transition-state theory on RPBE//r2SCAN+rVV10 predicts that the reaction O-AlMeCl* + H2 → O-AlHCl* + CH4 (co-reactant's ligand exchange; following O-H* + AlMe2Cl → O-AlMeCl* + CH4; the grafted Al is bonded to one O and one OH of the surface) on low-cristobalite SiO₂(101) carrying 4.9 single (Q³) SiOH groups per 100 Å² (1.63 nm² supercell) (remark: r2SCAN+rVV10 missed its lab check on barriers) has a log10 of the reaction rate per free site (s⁻¹) from the gas phase at 1 Torr and 100 °C of -24.2, a log10 of the reaction rate per free site (s⁻¹) from the gas phase at 1 Torr and 200 °C of -18.3, a log10 of the reaction rate per free site (s⁻¹) from the gas phase at 1 Torr and 300 °C of -14.6 and a log10 of the reaction rate per free site (s⁻¹) from the gas phase at 1 Torr and 400 °C of -11.9.
transition-state theory on RPBE//r2SCAN+rVV10 gives the reaction H2 → H* + H* (dissociative adsorption) on bare wurtzite ZnO(10-10) (1.34 nm² cell) (remark: r2SCAN+rVV10 missed its lab check on barriers) a log10 of the reaction rate per free site (s⁻¹) from the gas phase at 1 Torr and 100 °C of 0.1, a log10 of the reaction rate per free site (s⁻¹) from the gas phase at 1 Torr and 200 °C of 0.8, a log10 of the reaction rate per free site (s⁻¹) from the gas phase at 1 Torr and 300 °C of 1.2 and a log10 of the reaction rate per free site (s⁻¹) from the gas phase at 1 Torr and 400 °C of 1.5.
transition-state theory on r2SCAN+rVV10 predicts that the etch step (*Ge)2(*SiH)Ge• + IF5(g) → (*Ge)2(*SiH)GeF + IF4(g) (the dangling bond taking F from IF5) on H-covered Si₀.₅Ge₀.₅(100) surface (2×1, 1 H on each dimer atom) (1.22 nm² surface cell) (remark: this method missed its lab check on barriers; a barrierless path may exist; one random arrangement of the alloy; semilocal DFT tends to lower or remove radicals' barriers) has a log10 of the reaction rate per free site in s⁻¹ from the gas phase at 1 Torr and 25 °C of 3.7, a log10 of the reaction rate per free site in s⁻¹ from the gas phase at 1 Torr and 250 °C of 3.1, a log10 of the reaction rate per free site in s⁻¹ from the gas phase at 1 Torr and 600 °C of 3.0, a base-10 logarithm of the first-order rate constant in s⁻¹ for reaction of the adsorbed reactant at 25 °C of 10.0, a base-10 logarithm of the first-order rate constant in s⁻¹ for reaction of the adsorbed reactant at 250 °C of 11.4 and a base-10 logarithm of the first-order rate constant in s⁻¹ for reaction of the adsorbed reactant at 600 °C of 12.2.
transition-state theory on r2SCAN+rVV10 gives the etch step CH3F(g) → CH3 (on 2 Ni) + F (on 2 Ni) (CH3F breaking its C-F bond) on bare Ni(100) surface (0.96 nm² surface cell) (remark: not checked against measurements; a lower path may exist) a log10 of the reaction rate per free site (s⁻¹) from the gas at 1 Torr and 25 °C of -3.8, a log10 of the reaction rate per free site (s⁻¹) from the gas at 1 Torr and 250 °C of -0.6, a log10 of the reaction rate per free site (s⁻¹) from the gas at 1 Torr and 600 °C of 1.4, a log10 of the first-order rate constant in s⁻¹ for reaction of the adsorbed reactant at 25 °C of -0.4, a log10 of the first-order rate constant in s⁻¹ for reaction of the adsorbed reactant at 250 °C of 5.3 and a log10 of the first-order rate constant in s⁻¹ for reaction of the adsorbed reactant at 600 °C of 8.4.
transition-state theory on HSE06-D3(BJ)//r2SCAN+rVV10 with a CCSD(T) cluster correction predicts that the etch step (*Si)3Si(OH) + H2O(g) → (*Si)2Si(OH)2 + *SiH (H2O breaking the Si-Si back bond) on Si(111), with one OH on each top Si atom (1.15 nm² cell) (remark: r2SCAN+rVV10 missed its lab check on barriers) has a log10 of the reaction rate per free site in s⁻¹ from the gas phase at 1 Torr and 25 °C of -21.1, a log10 of the reaction rate per free site in s⁻¹ from the gas phase at 1 Torr and 250 °C of -11.5, a log10 of the reaction rate per free site in s⁻¹ from the gas phase at 1 Torr and 600 °C of -6.4, a base-10 logarithm of the first-order rate constant in s⁻¹ for reaction of the adsorbed reactant at 25 °C of -21.0, a base-10 logarithm of the first-order rate constant in s⁻¹ for reaction of the adsorbed reactant at 250 °C of -6.6 and a base-10 logarithm of the first-order rate constant in s⁻¹ for reaction of the adsorbed reactant at 600 °C of 1.1.
transition-state theory on HSE06-D3(BJ)//r2SCAN+rVV10 with a CCSD(T) cluster correction predicts that the etch step (*N)2(*NH)SiH + H2O(g) → (*N)(*NH)SiH(OH) + *NH (H2O breaking the Si-N back bond (to *N)) on β-Si₃N₄(0001) with 6.0 NH and 6.0 Si-H per nm² (1.50 nm² surface cell) (remark: r2SCAN+rVV10 missed its lab check on barriers) has a log10 of the reaction rate per free site in s⁻¹ from the gas phase at 1 Torr and 25 °C of -18.8, a log10 of the reaction rate per free site in s⁻¹ from the gas phase at 1 Torr and 250 °C of -10.0, a log10 of the reaction rate per free site in s⁻¹ from the gas phase at 1 Torr and 600 °C of -5.2, a base-10 logarithm of the first-order rate constant in s⁻¹ for reaction of the adsorbed reactant at 25 °C of -13.6, a base-10 logarithm of the first-order rate constant in s⁻¹ for reaction of the adsorbed reactant at 250 °C of -2.8 and a base-10 logarithm of the first-order rate constant in s⁻¹ for reaction of the adsorbed reactant at 600 °C of 3.0.
transition-state theory on HSE06-D3(BJ)//r2SCAN+rVV10 predicts that the reaction GeH4(g) → GeH3* + H* (dissociative adsorption; GeH3 goes to the N atom and H to the Al atom) at two bonded surface atoms (bare Al and bare N) on clean AlN(112̄0) surface (1.07 nm² supercell) (remark: r2SCAN+rVV10 missed its lab check on barriers) has a log10 of the reaction rate per free site (s⁻¹) from the gas phase at 1 Torr and 1100 °C of 2.3, a log10 of the reaction rate per free site (s⁻¹) from the gas phase at 1 Torr and 1350 °C of 2.4, a log10 of the reaction rate per free site (s⁻¹) from the gas phase at 1 Torr and 1600 °C of 2.4, a log10 of the first-order rate constant in s⁻¹ for barrier crossing from the adsorbed state at 1100 °C of 9.5, a log10 of the first-order rate constant in s⁻¹ for barrier crossing from the adsorbed state at 1350 °C of 9.8 and a log10 of the first-order rate constant in s⁻¹ for barrier crossing from the adsorbed state at 1600 °C of 10.0.
transition-state theory on r2SCAN+rVV10 predicts that the reaction O-SiH3* + H2O → O-SiH2(OH)* + H2 (co-reactant's ligand exchange; following O-H* + SiH3(NiPr2) → O-SiH3* + HNiPr2; the grafted Si is bonded to one O of the surface) on hydroxylated α-Al₂O₃(0001) surface with 15.3 nm⁻² of bridging OH (1.37 nm² supercell) (remark: this method missed its lab check on barriers) has a log10 of the reaction rate per free site (s⁻¹) from the gas phase at 1 Torr and 100 °C of -11.1, a log10 of the reaction rate per free site (s⁻¹) from the gas phase at 1 Torr and 200 °C of -8.6, a log10 of the reaction rate per free site (s⁻¹) from the gas phase at 1 Torr and 300 °C of -6.9, a log10 of the reaction rate per free site (s⁻¹) from the gas phase at 1 Torr and 400 °C of -5.7, a log10 of the first-order rate constant in s⁻¹ for barrier crossing from the adsorbed state at 100 °C of -9.3 and a log10 of the first-order rate constant in s⁻¹ for barrier crossing from the adsorbed state at 200 °C of -5.0.